At the HSE06 on r2SCAN geometries level, GaAs (space group F-43m) doped with Sn to 1.4×10²¹ cm⁻³ (6.25% substitution of As) (neutral dopants arranged periodically, fixed undoped r2SCAN cell, without spin-orbit interaction) (remark: not checked against measurements) shows a Fermi level below the valence band edge (undoped host with as many holes in rigid bands) of 0.354 eV and a density of states at the Fermi level (undoped host with as many holes in rigid bands) of 6.2e+21 per eV per cm³.
At the TASK on r2SCAN geometries level, GaSb (space group F-43m) doped with 2.7×10²⁰ cm⁻³ Mg occupying 1.56% of the Ga sublattice (periodically arranged neutral impurities, cell dimensions from r2SCAN+rVV10 for the undoped crystal, no spin-orbit interaction) (remark: not checked against measurements) shows a Fermi level below the valence band edge of 0.170 eV and a Fermi level below the conduction band edge of 1.072 eV.
According to TASK on r2SCAN geometries, InSb (space group F-43m) doped with 2.3×10²⁰ cm⁻³ Ge occupying 1.56% of the Sb sublattice (periodically arranged neutral impurities, cell dimensions from r2SCAN+rVV10 for the undoped crystal, no spin-orbit interaction) (remark: not checked against measurements) has a Fermi level below the valence band edge of 0.133 eV and a Fermi level below the conduction band edge of 0.535 eV.
At the r2SCAN level, InSb (F-43m) with Cd on 3.12% of the In sites (4.5×10²⁰ cm⁻³) (periodic array of neutral dopants, at the undoped r2SCAN+rVV10 lattice, no spin-orbit coupling) (remark: not checked against measurements) shows a Fermi level below the valence band edge of 0.195 eV and a Fermi level below the conduction band edge of 0.306 eV.
At the HSE06 on r2SCAN geometries level, ZnSe (F-43m) with N on 6.25% of the Se sites (1.4×10²¹ cm⁻³) (periodic array of neutral dopants, at the undoped r2SCAN lattice, no spin-orbit coupling) (remark: not checked against measurements) shows a Fermi level below the valence band edge (undoped host with as many holes in jellium) of 0.238 eV.
At the r2SCAN level, germanium (space group Fd-3m) substitutionally doped with cadmium to 3.4×10²⁰ atoms/cm³ (0.781 atomic percent) (periodic charge-neutral doping, pristine r2SCAN lattice constants, SOC not included, using the L-valley conduction band edge) (remark: not checked against measurements) shows a Fermi level below the valence band edge (undoped host with as many holes in rigid bands) of 0.328 eV and a density of states at the Fermi level (undoped host with as many holes in rigid bands) of 3.4e+21 per eV per cm³.
At the LAK on r2SCAN geometries level, AlSb (space group F-43m) doped with 5.4×10²⁰ cm⁻³ Mg occupying 3.12% of the Al sublattice (periodically arranged neutral impurities, cell dimensions from r2SCAN+rVV10 for the undoped crystal, no spin-orbit interaction) (remark: not checked against measurements) shows a Fermi level below the valence band edge of 0.165 eV and a Fermi level below the conduction band edge of 1.783 eV.
At the TASK on r2SCAN+rVV10 geometries level, 2H-MoTe2:Sb (P63/mmc, 6.25% Te-site substitution, [Sb] = 1.6×10²¹ cm⁻³) (bulk layered host at its undoped r2SCAN+rVV10 lattice constants, regularly spaced neutral dopants, without spin-orbit effects) (remark: not checked against measurements) shows a Fermi level below the valence band edge (undoped host with as many holes in jellium) of 0.234 eV.
According to LAK on r2SCAN geometries, InP (space group F-43m) doped with 6.1×10²⁰ cm⁻³ Mn occupying 3.12% of the In sublattice (q = 0 dopants in a periodic supercell, undoped-host r2SCAN+rVV10 lattice parameters, -43m site symmetry, scalar-relativistic) (remark: not checked against measurements) has a Fermi level below the valence band edge (undoped host with as many holes in jellium) of 0.165 eV.
At the TASK on r2SCAN geometries level, AlAs (F-43m) with Zn on 6.25% of the Al sites (1.4×10²¹ cm⁻³) (periodic array of neutral dopants, at the undoped r2SCAN lattice, no spin-orbit coupling) (remark: not checked against measurements) shows a Fermi level below the valence band edge (undoped host with as many holes in rigid bands) of 0.232 eV and a density of states at the Fermi level (undoped host with as many holes in rigid bands) of 8.8e+21 per eV per cm³.
At the r2SCAN level, InAlP2 (P-4m2) with Be on 12.5% of the Al sites (1.4×10²¹ cm⁻³) (ordered alloy, periodic array of neutral dopants, at the undoped r2SCAN lattice, no spin-orbit coupling) (remark: not checked against measurements) shows a Fermi level below the valence band edge of 0.294 eV and a Fermi level below the conduction band edge of 2.206 eV.
According to HSE06 on r2SCAN geometries, GaP (space group F-43m) doped with 7.7×10²⁰ cm⁻³ Mg occupying 3.12% of the Ga sublattice (neutral dopants arranged periodically, fixed undoped r2SCAN cell, without spin-orbit interaction) (remark: not checked against measurements) has a Fermi level below the valence band edge (undoped host with as many holes in jellium) of 0.223 eV.
At the TASK on r2SCAN geometries level, Mg-substituted GaAlAs2 (P-4m2, 6.25% of Al atoms replaced, dopant density 6.8×10²⁰ cm⁻³) (ordered alloy supercell, periodic charge-neutral doping, pristine r2SCAN lattice constants, SOC not included) (remark: not checked against measurements) shows a Fermi level below the valence band edge of 0.180 eV and a Fermi level below the conduction band edge of 2.149 eV.
At the r2SCAN level, GaP (F-43m) with Be on 3.12% of the Ga sites (7.7×10²⁰ cm⁻³) (periodic array of neutral dopants, at the undoped r2SCAN lattice, no spin-orbit coupling) (remark: not checked against measurements) shows a Fermi level below the valence band edge of 0.212 eV and a Fermi level below the conduction band edge of 2.065 eV.
According to LAK on r2SCAN geometries, Be-substituted GaAlAs2 (P-4m2, 3.12% of Ga atoms replaced, dopant density 3.4×10²⁰ cm⁻³) (ordered alloy supercell, periodic charge-neutral doping, pristine r2SCAN lattice constants, SOC not included) (remark: not checked against measurements) has a Fermi level below the valence band edge of 0.118 eV and a Fermi level below the conduction band edge of 1.930 eV.
At the LAK on r2SCAN geometries level, GaP (F-43m) with Ge on 6.25% of the P sites (1.5×10²¹ cm⁻³) (periodic array of neutral dopants, at the undoped r2SCAN lattice, no spin-orbit coupling) (remark: not checked against measurements) shows a Fermi level below the valence band edge of 0.255 eV and a Fermi level below the conduction band edge of 2.239 eV.
According to HSE06 on r2SCAN geometries, GaAs (space group F-43m) doped with 6.9×10²⁰ cm⁻³ Hg occupying 3.12% of the Ga sublattice (neutral dopants arranged periodically, fixed undoped r2SCAN cell, without spin-orbit interaction) (remark: not checked against measurements) has a Fermi level below the valence band edge (undoped host with as many holes in jellium) of 0.232 eV.
At the r2SCAN level, Al-substituted Si3Ge (P-4m2, 0.521% of Si atoms replaced, dopant density 1.9×10²⁰ cm⁻³) (ordered alloy, charge-neutral dopants repeated periodically, Si_2Ge_2-coordinated site, cell at the pristine-host r2SCAN lattice, site symmetry mm2 (C2v), spin-orbit omitted) (remark: not checked against measurements; another form is close in energy, and other methods may prefer it) shows a Fermi level below the valence band edge (undoped host with as many holes in rigid bands) of 0.124 eV and a density of states at the Fermi level (undoped host with as many holes in rigid bands) of 2.6e+21 per eV per cm³.
According to HSE06 on r2SCAN geometries, GaAlAs2 (P-4m2) with Zn on 12.5% of the Al sites (1.4×10²¹ cm⁻³) (ordered alloy, periodic array of neutral dopants, at the undoped r2SCAN lattice, no spin-orbit coupling) (remark: not checked against measurements) has a Fermi level below the valence band edge of 0.271 eV and a Fermi level below the conduction band edge of 1.994 eV.
According to TASK on r2SCAN geometries, InAlP2 (P-4m2) with C on 1.56% of the P sites (3.4×10²⁰ cm⁻³) (ordered alloy, periodic array of neutral dopants, at the undoped r2SCAN lattice, no spin-orbit coupling) (remark: not checked against measurements) has a Fermi level below the valence band edge (undoped host with as many holes in jellium) of 0.155 eV.
According to TASK on r2SCAN geometries, BAs (F-43m) with Cd on 6.25% of the B sites (2.3×10²¹ cm⁻³) (periodic array of neutral dopants, at the undoped r2SCAN lattice, no spin-orbit coupling) (remark: not checked against measurements) has a Fermi level below the valence band edge (undoped host with as many holes in jellium) of 0.667 eV.
According to HSE06 on r2SCAN+rVV10 geometries, hexagonal 2H-MoS2 (P63/mmc) with S sites 1.56% occupied by As (5.8×10²⁰ dopants/cm³) (bulk layered host at its undoped r2SCAN+rVV10 lattice constants, regularly spaced neutral dopants, without spin-orbit effects) (remark: not checked against measurements) has a Fermi level below the valence band edge (undoped host with as many holes in jellium) of 0.356 eV.
According to TASK on r2SCAN geometries, GaSb (space group F-43m) doped with 5.5×10²⁰ cm⁻³ Hg occupying 3.12% of the Ga sublattice (periodically arranged neutral impurities, cell dimensions from r2SCAN+rVV10 for the undoped crystal, no spin-orbit interaction) (remark: not checked against measurements) has a Fermi level below the valence band edge of 0.257 eV and a Fermi level below the conduction band edge of 1.070 eV.
According to r2SCAN, germanium (space group Fd-3m) substitutionally doped with zinc to 3.4×10²⁰ atoms/cm³ (0.781 atomic percent) (periodic charge-neutral doping, pristine r2SCAN lattice constants, SOC not included, using the L-valley conduction band edge) (remark: not checked against measurements) has a Fermi level below the valence band edge (undoped host with as many holes in rigid bands) of 0.328 eV and a density of states at the Fermi level (undoped host with as many holes in rigid bands) of 3.4e+21 per eV per cm³.
According to TASK on r2SCAN geometries, GaSb (space group F-43m) doped with 2.7×10²⁰ cm⁻³ Ge occupying 1.56% of the Sb sublattice (periodically arranged neutral impurities, cell dimensions from r2SCAN+rVV10 for the undoped crystal, no spin-orbit interaction) (remark: not checked against measurements) has a Fermi level below the valence band edge (undoped host with as many holes in rigid bands) of 0.175 eV and a density of states at the Fermi level (undoped host with as many holes in rigid bands) of 2.5e+21 per eV per cm³.
At the TASK on r2SCAN+rVV10 geometries level, γ-InSe (R3m) with 2 at.% of the In sublattice occupied by Zn (3.4×10^20 cm^-3) (bulk, neutral dopants in a periodic supercell, site with 3 Se and 1 In neighbors below the layer midplane (along z), pristine r2SCAN+rVV10 lattice constants, 3m site symmetry, SOC neglected) (remark: not checked against measurements; another form is close in energy, and other methods may prefer it) shows a Fermi level below the valence band edge of 0.223 eV and a Fermi level below the conduction band edge of 1.697 eV.
According to r2SCAN, ZnTe (space group F-43m) doped with 2.8×10²⁰ cm⁻³ N occupying 1.56% of the Te sublattice (periodically arranged neutral impurities, cell dimensions from r2SCAN+rVV10 for the undoped crystal, no spin-orbit interaction) (remark: not checked against measurements) has a Fermi level below the valence band edge (undoped host with as many holes in rigid bands) of 0.102 eV and a density of states at the Fermi level (undoped host with as many holes in rigid bands) of 4.2e+21 per eV per cm³.
At the r2SCAN level, Cd-substituted GaAlAs2 (P-4m2, 6.25% of Al atoms replaced, dopant density 6.8×10²⁰ cm⁻³) (ordered alloy supercell, periodic charge-neutral doping, pristine r2SCAN lattice constants, SOC not included) (remark: not checked against measurements) shows a Fermi level below the valence band edge (undoped host with as many holes in jellium) of 0.185 eV.